Simulation summary

[hybrid DFT (HSE06)] 4H-silicon carbide (P6_3mc), titanium on the silicon site paired with scandium on the silicon site (remark: shallow levels aren't counted): highest charge state in which the defect is stable = 0 e, most negative stable charge state = -1 e
[hybrid DFT (HSE06)] c-silicon, silicon interstitial paired with an indium substitutional (remark: shallow levels aren't counted): highest charge state in which the defect is stable = 1 e, most negative stable charge state = 0 e